Task: estimate the optB86b-vdW result for InAlTe2 in P3m1.
Answer: atomic volume 33.9 Å³ per atom

Task: estimate the DFT (r2SCAN) result for BiPb3Ni3FeTi4 in R3m, no. 160.
Answer: atomic volume 18.3 Å³ per atom